MgO (Pm-3n) | rigid-ion Morse (force field) | energy relative to the wurtzite structure 125.3 meV/atom